magnesium acetylide (P4_2/mnm, no. 136) by r²SCAN -> elongation of the equilibrium shape 1, flatness of the equilibrium shape 1.78, share of the equilibrium shape on its main form of face 47 %, mean surface energy of the equilibrium shape 0.61 J/m², formation energy of a 5 nm particle 0.381 eV per atom, sphericity of the equilibrium shape 0.82
orthorhombic silver selenide by r²SCAN+rVV10 (remark: with most of the surface rearranged) -> elongation of the equilibrium shape 1.03, flatness of the equilibrium shape 1.06, mean surface energy of the equilibrium shape 0.60 J/m², formation energy of a 5 nm particle -0.033 eV per atom, sphericity of the equilibrium shape 0.96
Ti6N5 (C2/m) by r²SCAN -> elongation of the equilibrium shape 1, flatness of the equilibrium shape 1.043, share of the equilibrium shape on its main form of face 34 %, mean surface energy of the equilibrium shape 1.65 J/m², formation energy of a 5 nm particle -1.669 eV per atom, sphericity of the equilibrium shape 0.81
HoAuIn (P-62m, no. 189) by r²SCAN -> elongation of the equilibrium shape 1, flatness of the equilibrium shape 1.146, mean surface energy of the equilibrium shape 1.17 J/m², formation energy of a 5 nm particle -0.659 eV per atom, sphericity of the equilibrium shape 0.95
ZrIrZn (Cmcm, no. 63) by r²SCAN -> elongation of the equilibrium shape 1.11, flatness of the equilibrium shape 1.144, share of the equilibrium shape on its main form of face 30 %, mean surface energy of the equilibrium shape 1.85 J/m², formation energy of a 5 nm particle -0.559 eV per atom, sphericity of the equilibrium shape 0.94
Ca2PaP3 (C2/m) by r²SCAN -> elongation of the equilibrium shape 1, flatness of the equilibrium shape 1.007, share of the equilibrium shape on its main form of face 67 %, mean surface energy of the equilibrium shape 0.72 J/m², formation energy of a 5 nm particle -1.322 eV per atom, sphericity of the equilibrium shape 0.81
Zr2O (P312, no. 149) by r²SCAN -> elongation of the equilibrium shape 1, flatness of the equilibrium shape 1.06, share of the equilibrium shape on its main form of face 40 %, mean surface energy of the equilibrium shape 1.76 J/m², formation energy of a 5 nm particle -1.733 eV per atom, sphericity of the equilibrium shape 0.94
La11Ni4Ag9 (Cmmm, no. 65) by r²SCAN+rVV10 -> elongation of the equilibrium shape 1.02, flatness of the equilibrium shape 1.055, share of the equilibrium shape on its main form of face 25 %, mean surface energy of the equilibrium shape 1.07 J/m², formation energy of a 5 nm particle -0.053 eV per atom, sphericity of the equilibrium shape 0.95